First-principles data

* AlBN2, sheet: revPBE VBM depth below vacuum 5.50 eV
* Sn3SSe5 in P31m, sheet, 1 layer: PBE0@PBE (remark: doubtful) VBM depth below vacuum 7.06 eV